Task: estimate the r2SCAN+rVV10 result for the band of the antisymmetric C-H stretch of CH3 bonded to Si (6 modes per cell) at the reacting site before the step O-SiMe3* + SiH2(NEt2)2 → O-SiH2(NEt2)* + SiMe3(NEt2) (earlier: SiMe3(NMe2) binds at O-H and loses NMe2 as HNMe2) on hydroxylated α-cristobalite SiO2(101) (single silanols, 4.9 OH/nm²) (cell covering 1.6 square nanometres) (remark: such values missed their lab check in r2SCAN+rVV10).
Answer: harmonic wavenumber of the band's lowest mode 3089 cm-1, harmonic wavenumber of the band's highest mode 3098 cm-1, harmonic wavenumber (as seen by a field normal to the surface) 3097 cm-1 and harmonic wavenumber (as seen by a field parallel to the surface) 3091 cm-1